First-principles data

surface reaction CH2N(CH2)CH2* → CH2NCH2* + CH2* on η2 CuAl(001) (Al/Cu termination, b < c < a setting); rev-vdW-DF2 (remark: a much lower path may exist); N-C distance in the transition state (breaking bond) 2.15 Å; magnitude of the transition state's imaginary frequency (rigid slab) 275 cm-1; net Bader charge on the adsorbate in the transition state -2.01 e; zero-point correction to the forward barrier -0.13 eV